First-principles data

r²SCAN run on La₂Pd₂O₃N (Fmmm, No. 69) finished: E_form = -1.8 eV atom⁻¹
r²SCAN run on Cs₂MgPbSe₄ (I-42m, No. 121) finished: E_form = -1.1 eV atom⁻¹